Q: What does r2SCAN+rVV10 give for the monoclinic MgBa2Li6 (010) surface [No. 12]?
A: The surface energy σ is 0.48 J m⁻².

Task: estimate the GW (G0W0 from HSE06) result for BeZnGe2As4 [I-42m] (start: HSE06).
Answer: computed electronic band gap 0.74 eV

Q: What does DFT-r2SCAN give for the tetragonal InAg4Li4 (411) surface [No. 139]?
A: The surface energy σ is 0.80 J m⁻².

Q: What does DFT-r2SCAN give for the (12-1) surface of MgZr6N [P-1] (remark: on (12−1), with the saddle 0.73 eV below the gas)?
A: The r2SCAN E_act for surface dissociation of H2O (gas-phase initial state) is 0.00 eV.